[MACE-MPA-0 (machine-learned potential)] Ba₄Y₃LuO₁₀ (Cm, No. 8): Voigt–Reuss–Hill shear modulus = 38.50 GPa, isotropic Young's modulus in the Voigt–Reuss–Hill (VRH) scheme = 100.6 GPa, ω_max(Γ) of the simulation cell = 607.7 cm^-1, formation energy referenced to the Ima2 phases of Ba₂Lu₂O₅ and Ba₂Y₂O₅ = 0.052 meV atom⁻¹, VRH Poisson's ratio = 0.307, polycrystalline longitudinal sound velocity = 4.972 km/s